Computed values

Task: estimate the DFT (r2SCAN) result for an O atom (bonded to 2 In and 2 Zn; to 3 In and 1 Zn without the defect; 3.01 Å from the defect) at an O vacancy holding one H (charge -1; as H on metal; the missing O was bonded to 3 In and 1 Zn; nearest metals In at 1.8 Å, In at 2.0 Å, Zn at 2.1 Å, In at 3.2 Å and In at 3.4 Å) in amorphous In-Zn-O with In:Zn = 2:1 (remark: such values missed their lab check; a learned potential made the glass; it may ionize in a larger cell; metals trap two of the electrons, and in HSE06 such forms are almost never as stable as charge +1; includes a lasting rearrangement of the glass).
Answer: ¹⁷O quadrupolar coupling constant C_Q 3.53 MHz and quadrupolar asymmetry 0.69

Q: What does DD-RSH-CAM give for an interstitial Ni atom in cubic AsB (space group F-43m)?
A: The minimum Ni–B interatomic distance in charge state +1 is 2.12 Å.

Q: What does r2SCAN+rVV10 give for a single Ru adatom on Cu(110) with both in-plane lattice constants reduced by 1.5% (remark: not checked against measurements)?
A: The adatom migration barrier for hopping in the most favorable direction is 0.342 eV and the adatom migration barrier for hopping in the second most favourable direction is 1.913 eV.

Q: What does LAK ΔSCF on r2SCAN geometries give for an In atom (with a share of the trapped electrons; neighbours O at 2.15, 2.19, 2.33 and 2.42 Å; nearest metal Zn at 2.72 Å; 2.77 Å from the defect) at an O vacancy holding one H (charge -1; as H on metal; the missing O was bonded to 2 In and 2 Ga; nearest metals Ga at 2.1 Å, In at 2.4 Å, Ga at 2.4 Å, In at 2.8 Å and In at 3.2 Å) in amorphous InGaZnO4 (cooled at 270 K/ps) (remark: not checked against measurements; a learned potential made the glass; it may ionize in a larger cell; metals trap two of the electrons, and in HSE06 such forms are almost never as stable as charge +1; includes a lasting rearrangement of the glass; without the cell's charged background, about 0.2 eV higher per unit of positive charge)?
A: The In 3d BE shift vs. mean In BE of the defect-free film is -0.56 eV.

Task: estimate the DFT (r2SCAN) result for an O atom (neighbours Zn at 1.98 Å (which has 4 O), In at 2.07 Å (4 O), Zn at 2.09 Å (4 O), Zn at 2.13 Å (4 O); 2.54 Å from the defect) at an O vacancy (charge +2; the missing O was bonded to 2 In and 2 Zn; nearest metals In at 2.5 Å, Zn at 2.6 Å, Zn at 2.6 Å, Zn at 2.6 Å and In at 2.7 Å) in In-Ga-Zn oxide (amorphous, 5:1:6 metal atomic ratio) (remark: not checked against measurements; a learned potential made the glass; without the cell's charged background, about 0.2 eV higher per unit of positive charge; with the core hole its sign may differ).
Answer: initial-state oxygen 1s core-electron binding energy minus its mean value in the film without defects 0.79 eV and initial-state contribution to the O 1s binding energy shift, referenced to the same atom with no defect present 0.66 eV

Q: What does DD-r2SCAN give for interstitial O next to interstitial O in monoclinic HfO2 (space group P21/c) (in its lowest form at each charge) (remark: the supercell may bias an open shell's anisotropy; not checked against measurements)?
A: The change in formation energy per unit tensile biaxial strain in the (001) plane for charge state +1 with the Fermi level at the valence band maximum is -93 meV/% and the strain derivative of the defect formation energy under uniaxial tension along [100], charge state +1, Fermi level at the VBM is -13 meV/%.

Q: What does hybrid DFT (HSE06) give for Ir at the Si position in quartz (O₂Si) (space group P3₂21) (charge +2, spin 1/2, about C2 symmetry, nucleus: O with 1 Si at 1.74 Å and 1 Ir at 1.77 Å, 1.77 Å from the atom with the most spin, mean of 2 alike)?
A: The oxygen-17 hyperfine interaction tensor eigenvalue closest to zero is 10.8 MHz, the intermediate-magnitude principal value of the ¹⁷O hyperfine tensor is 15.5 MHz, the ¹⁷O principal hyperfine coupling constant (largest in magnitude) is -57.0 MHz and the core-polarization contribution to the ¹⁷O isotropic hyperfine coupling constant is 17.1 MHz.

Task: estimate the transition-state theory on rev-vdW-DF2//r2SCAN+rVV10 result for the reaction Mo(PhEt)2 → C16H19Mo* + H* (by C-H scission; Mo(PhEt)2 = bis(ethylbenzene)molybdenum) at a full inhibitor layer of acetic acid (bound by AcOH → C2H3O* + O* + ½ H2; 3.9 per nm²), less one molecule per cell, on bare (110) face of molybdenum (1.54 nm² supercell, gas pressure 10 Pa) (remark: not checked against measurements; an unconfirmed saddle; assumes that the H is carried off; the adsorbed precursor is ionized, so this holds only at about one per cell; the inhibitors move aside, over an unknown barrier; with estimated vibrations).
Answer: base-10 logarithm of the per-site net rate in s⁻¹ at 150 °C, assuming no competing reactions 4.2, base-10 logarithm of the per-site net rate in s⁻¹ at 250 °C, assuming no competing reactions 4.1 and base-10 logarithm of the per-site net rate in s⁻¹ at 350 °C, assuming no competing reactions 4.1

Task: estimate the RPBE on rescaled r2SCAN geometries result for Cl bound to the Co vacancy in AlCo (space group Pm-3m) (8 Al and 5 Co around the chlorine atom) (remark: not checked against measurements; run without spin, though r2SCAN would give the crystal moments; the small cell strains the interstitial, raising its energy).
Answer: binding energy of interstitial chlorine to the vacancy excluding ZPE (positive for attraction) 3.50 eV and zero-point-corrected vacancy binding energy E_bind of interstitial Cl (ZPE from r2SCAN, positive when binding is favorable) 3.54 eV

Task: estimate the hybrid DFT (HSE06) result for B at the C position in zinc-blende CSi (charge-state-specific ground-state geometry) (remark: not checked against measurements).
Answer: ε(0/-1) − E_VBM at ΔV/V = -1.5% (hydrostatic) 0.697 eV, ε(0/-1) − E_VBM at ΔV/V = +1.5% (hydrostatic) 0.677 eV, thermodynamic transition level 0/-1 above the valence band edge for -2% biaxial strain on (001), in the most stable defect orientation 0.726 eV, thermodynamic transition level 0/-1 above the valence band edge for +2% biaxial strain on (001), in the most stable defect orientation 0.622 eV and CTL (0/-1) from the valence band edge at +1% strain, [110] uniaxial loading, most favourable orientation 0.667 eV

Q: What does transition-state theory on r2SCAN+rVV10 give for the reaction MoCl5 → MoCl4* + Cl* at a full inhibitor layer of benzotriazole (bound by benzotriazole + OH* → C6H4N3* + H2O; 3.6 per nm²) on amorphous Al₂O₃ with 7.2 OH/nm² (1.11 nm² supercell, gas pressure 10 Pa) (remark: not checked against measurements; a structure isn't fully relaxed; from a constrained structure, not a true saddle; one patch of a glass that a learned potential made; the final products' energy is unknown; the slab has a lower form; the top may be a constrained point on the way into the layer; with estimated vibrations)?
A: The base-10 logarithm of the per-site net rate in s⁻¹ at 250 °C, assuming no competing reactions is -31.6, the base-10 logarithm of the per-site net rate in s⁻¹ at 400 °C, assuming no competing reactions is -25.1 and the base-10 logarithm of the per-site net rate in s⁻¹ at 550 °C, assuming no competing reactions is -20.9.

Task: estimate the RPBE result for the Al_Ti substitutional defect at the (113) twin boundary in C54-type TiSi₂ (0.72 nm² of boundary area per solute atom, cell axes in order of increasing length a, b, c) (remark: not checked against measurements; the fracture surfaces are metastable).
Answer: Rice-Wang embrittlement energy per solute atom, signed negative for embrittlers and positive for cohesion enhancers, solute at its lowest-energy site on either fracture surface -0.96 eV

Task: estimate the rev-vdW-DF2 result for corundum O₃V₂ (space group R-3c) (remark: not checked against measurements; open d shells are described poorly without a U).
Answer: ΔH_f -2.4 eV per atom
Measurements on it find a formation enthalpy of -1228 kJ/mol (298 K).

Task: estimate the DFT (r2SCAN) result for Mg at the Cu position in C16 Al₂Cu (remark: not checked against measurements).
Answer: lowest principal value of the force dipole tensor (positive when it dilates the crystal) 8.3 eV, middle principal value of the elastic dipole tensor P_ij (positive = expands the crystal) 8.3 eV and elastic dipole tensor, max. principal value (> 0 for expansion) 9.6 eV

Q: What does LC-ωPBE-D3(BJ)/SMD//B3LYP-D4 give for aqueous Si-N bond scission in Si(NH₂)₂(OH)-NHSiH₃ (a cluster representing silicon nitride) by HF in the presence of H₃O⁺ (extra explicit H2O: 3, etchant: 1 mol/L, preassociated, mechanism: associative, path: alternative to lowest found) (remark: this method missed its lab check; ωB97M-V's Si-N barriers are far below those from measured etch rates)?
A: The activation free energy at 25 °C (largest rise from the reactants or any earlier minimum) is 40.1 kJ/mol.

Q: What does r2SCAN+rVV10 give for the etch step (*Ge)2(*SiH)GeH + H2O(g) → (*Ge)(*SiH)GeH(OH) + *GeH (H2O breaking the Ge-Ge back bond) on Si0.5Ge0.5(100)-(2×1), with one H on each dimer atom (1.22 nm² cell) (remark: one random arrangement of the alloy)?
A: The length of the newly formed Ge-O bond in the product is 1.81 Å and the length of the newly formed Ge-H bond in the product is 1.53 Å.

Task: estimate the hybrid DFT (HSE06) result for InMgY (space group P-62m) (crystal structure from r2SCAN).
Answer: (ρ₀λ)_a, constant mean free path 136 ×10⁻¹⁶ Ω m², c-axis ρ₀λ figure of merit in the constant-mean-free-path approximation 49.9 ×10⁻¹⁶ Ω m² and product of bulk resistivity and electron mean free path ρ_0λ (constant λ, conductivity averaged over directions) 86.3 ×10⁻¹⁶ Ω m²

Q: What does transition-state theory on r2SCAN+rVV10 give for MoCl5 adsorbed on a full inhibitor layer of pinacolborane (bound by HBpin + H* → BC6H12O2* + H2; 1.7 per nm²), less one molecule per cell, on a-Si₃N₄ with an areal density of 4.3 per nm² for NH₂ and 4.3 per nm² for NH (1.16 nm² supercell, gas pressure 10 Pa) (remark: not checked against measurements; one patch of a glass that a learned potential made; the slab has a lower form; with estimated vibrations)?
A: The log10 of the equilibrium fractional coverage by the intact molecule at 400 °C, ignoring reactions is -3.9.

Task: estimate the r2SCAN+rVV10 result for t-Hf₀.₅Zr₀.₅O₂ (space group P42/nmc) with 12.5% P on the cation sublattice and 3.12% compensating cation vacancies per cation site (zero pressure, one Zr₁₄Hf₁₃P₄O₆₄ SQS) (remark: this method missed its lab check; the tetragonal cell is distorted, and is tetragonal only on average).
Answer: ε_r^S (static, mean) 26.5, smallest principal value of ε_r^S (static) 19.6, intermediate principal component of the static permittivity tensor (clamped) 28.2 and highest principal static k value at fixed strain 31.6

Task: estimate the PBEsol ΔSCF on r2SCAN+rVV10 geometries result for a Zr atom (in C11H24N3Zr; bonded to 3 N and 5 C, and to O of the surface) of reacted ZrCp(NMe2)3 (turned into C11H24N3Zr (with H from the slab, on O)) on (2×1)-reconstructed Si(100) surface with one Si–OH and one Si–H per dimer, all Si–OH on the same side of the row (coverage 0.85 × 10¹⁴ cm⁻²) (remark: not checked against measurements; other products may be lower; less sure, as electrons probably drifted into a level that the hole pulls down; less sure for a transition metal in a compound).
Answer: core-level Zr 3d5/2 binding-energy shift (relative to Zr bonded to 3 N and 5 C in gaseous ZrCp(NMe2)3) -0.10 eV

Task: estimate the DFT (r2SCAN) result for a Zn atom (neighbours O at 1.92, 1.93, 1.95 and 2.23 Å; nearest metal Ga at 2.93 Å; 3.97 Å from the defect) at an O vacancy (charge +1; the missing O was bonded to 3 Ga; nearest metals Ga at 1.5 Å, Ga at 2.0 Å, Ga at 2.9 Å, Zn at 3.4 Å and Ga at 3.5 Å) in amorphous Ga-Zn-O with Ga:Zn = 2:1 (remark: not checked against measurements; a learned potential made the glass; the isotropic part lacks core polarization; this form is never the stable one in HSE06).
Answer: isotropic ⁶⁷Zn hyperfine coupling constant 8.2 MHz, ⁶⁷Zn HFC tensor principal value of least magnitude 7.6 MHz, principal ⁶⁷Zn HFCC (middle in magnitude) 8.1 MHz and ⁶⁷Zn hyperfine principal value (largest in magnitude) 9.1 MHz

Task: estimate the ωB97M-V//ωB97X-D3(BJ) result for the gas-phase EI fragmentation WF₄(OH) + e⁻ → [WF₃(OH)]⁺ + F + 2e⁻ (remark: not checked against measurements).
Answer: E_th (thermochemical, 0 K) 13.14 eV

Q: What does PBEsol ΔSCF on HSE06 geometries give for the mean line of the regular O atoms inside the amorphous SiO2 in a stack of amorphous ZrO2 on amorphous SiO2 (remark: one small model of the interface; includes this model's interface dipole)?
A: The O 1s XPS peak shift towards higher binding energy from the average position inside the amorphous ZrO₂ is 1.88 eV.

Task: estimate the r2SCAN+rVV10 result for adsorbed Ag cluster of size n = 4 on Ag(111) (lowest-energy isomer identified, without surface reaction) (remark: this method missed its lab check).
Answer: per-atom dissociation energy of the supported cluster into isolated adatoms 0.24 eV, binding energy of one atom to the rest of the adsorbed cluster, relative to an isolated adatom (positive if bound) 0.49 eV, energy per metal atom referenced to the bulk phase of the metal 0.53 eV, energy released per atom on forming the adsorbed cluster from free gas-phase atoms (positive if exothermic) 2.64 eV and energy to split into supported clusters of 2 and 2 atoms 0.69 eV

Q: What does r2SCAN+rVV10//rev-vdW-DF2 give for CCHCH₂CHCCH₂CH₂CO_ads on iridium (111) (remark: the same calculation in rev-vdW-DF2 missed its lab check)?
A: The formation energy (gas-phase references: CH₄, H₂O, H₂) is 6.81 eV.

Task: estimate the RPBE//rev-vdW-DF2 result for the reaction CCN* → CN* + C* on Ru(10-15) (remark: not checked against measurements).
Answer: reaction energy at infinite separation of the adsorbed species -0.66 eV

Q: What does PBEsol ΔSCF on HSE06 geometries give for a Si atom (bonded to 1 O at 1.64 Å and 3 Si at 2.33 to 2.35 Å; 2.9 Å from the defect's centre; 2.4 Å into the Si from the interface) at a regular Si-Si bond with added F (charge 0; spin moment 1 μB; 0.5 Å into the Si from the interface) in a stack of SiO₂/Si(001) (model 3) (remark: atoms' shifts narrowly missed their lab check; one small model of the interface; the mean of any spin-split line; the passivant doesn't stay bonded at the defect; the named bond stays whole, and another breaks; the frozen core made Si's shifts 12% too large in test molecules)?
A: The Si 2p binding energy shift with respect to the same atom without the defect is 0.04 eV.

Q: What does transition-state theory on r2SCAN+rVV10 give for the reaction [CH3S]* + MoCl5 → Cl* + [CH3S]MoCl4 at a full inhibitor layer of methanethiol (bound by MeSH → CH3S* + ½ H2; 6.2 per nm²) on bare TiN(100) (1.78 nm² cell, gas at 10 Pa) (remark: not checked against measurements; from a constrained structure, not a true saddle; its electronic state is in doubt; the adsorbed precursor is ionized, so this holds only at about one per cell; with estimated vibrations)?
A: The log10(A / s⁻¹) for the reaction from the adsorbed state at 400 °C is 11.3 and the log10 of the rate constant from the adsorbed state in s⁻¹ at 400 °C is 3.9.

Q: What does DFT (r2SCAN) give for S at the fcc Rh Σ9 (114)[1-10] symmetric tilt GB (most stable interstitial segregation site, A = 1.23 nm² per solute atom) (remark: this method missed its lab check)?
A: The segregation energy ΔE_seg from a bulk Rh substitutional site (negative if bound) is -0.98 eV.

Q: What does r2SCAN+rVV10 give for epitaxial Pd strained to the in-plane lattice of Rh(111) (remark: this method missed its lab check on wetting; the slab's magnetism may be an artefact)?
A: The mean adatom binding energy in the first ML, gas-phase atom reference (positive = bound) is 4.68 eV and the ΔE_bury per atom (first ML beneath one substrate layer) is 0.43 eV.

Task: estimate the optB88-vdW//rev-vdW-DF2 result for Ni(CH3NC(CH3)NCH2)(Me-amd) adsorbed on Al/Ni-terminated NiAl(110) (Me-amd: N,N'-dimethylacetamidinate) (remark: the same calculation in rev-vdW-DF2 missed its lab check).
Answer: reaction energy to form it from solid nickel and gaseous CH₄, NH₃ and H₂ 7.43 eV

Q: What does transition-state theory on r2SCAN+rVV10 (no better than guessing on published processes) give for the initial uptake of tricarbonyl(trimethylenemethane)ruthenium after the inhibitor butanethiol (100 Pa; a layer with a one-molecule gap in each cell wherever it stays) on disordered RuO2 layer on Ru(0001), with 3.8 OH per nm² (a model of ruthenium's native oxide) versus amorphous SiO2 with 4.1 OH per nm² (at 10 Pa precursor) (remark: this method missed its lab check on sticking probabilities; first steps on ideal surfaces, not a film's selectivity; one patch of a glass that a learned potential made; the limits are for a further step that takes 1 s or no time; the reference surface relaxed to a lower form; the slab has a lower form; this approach missed its lab check on selectivity; uptake on oxidised Ru is rough)?
A: The lower bound on log₁₀(r_Ru,ox/r_SiO₂) for oxidized Ru at 150 °C is -15.4, the lower bound on log₁₀(r_Ru,ox/r_SiO₂) for oxidized Ru at 250 °C is -12.4, the lower bound on log₁₀(r_Ru,ox/r_SiO₂) for oxidized Ru at 350 °C is -10.3, the upper limit of lg(R_Ru,ox/R_SiO₂) at T = 150 °C is -12.8, the upper limit of lg(R_Ru,ox/R_SiO₂) at T = 250 °C is -8.7 and the upper limit of lg(R_Ru,ox/R_SiO₂) at T = 350 °C is -5.2.